- Zr3Ge in P42/n: DFT-LDA total magnetic moment per atom 0.00 μB/atom
- hexagonal GST: r2SCAN+D4 total magnetic moment per atom 0.00 μB/atom
- Na2Ca3Cl8 in R-3m: r²SCAN total magnetic moment per atom 0.00 μB/atom
- Ag2InF6 in P42/mnm: HSE total magnetic moment per atom 0.11 μB/atom
- AsTeSe4 in C2/m: r2SCAN+D3 total magnetic moment per atom 0.00 μB/atom
- AuGeTe in Pmn21: r2SCAN+D4 total magnetic moment per atom 0.00 μB/atom
- Ca2TiWO6 in P21/c: r2SCAN+U total magnetic moment per atom 0.00 μB/atom
- zabuyelite (lithium carbonate): r2SCAN+rVV10 total magnetic moment per atom 0.00 μB/atom
- V5C2 in P-1: OFR2 total magnetic moment per atom 0.00 μB/atom
- Zr3SnN in Pm-3m: r²SCAN (remark: the magnetic order is undecided) total magnetic moment per atom 0.38 μB/atom
- CoSi15N32 in R-3: r²SCAN (remark: the magnetic order is undecided) total magnetic moment per atom 0.02 μB/atom
- Mg2ZnTe3 in Cc: optB86b-vdW total magnetic moment per atom 0.00 μB/atom
- Zr4CoBi2 in I4/mcm: r2SCAN+rVV10 total magnetic moment per atom 0.00 μB/atom
- HfTaC in F-43m: r²SCAN total magnetic moment per atom 0.00 μB/atom
- Cs3BP2 in C2/c: HSE06+D3 total magnetic moment per atom 0.00 μB/atom
- AsPO5 in P212121: r²SCAN total magnetic moment per atom 0.00 μB/atom